Computed values

ordered In₀.₅Ga₀.₅S₀.₅Se₀.₅, two-dimensional crystal by optB86b-vdW → calculated max. energy gap near EF 1.739 eV, calculated ε(lowest unoccupied) − ε(highest occupied) 1.739 eV
WTa₂S₆ (space group Cm), two-dimensional crystal, 2 layers by PBEsol → work function 6.01 eV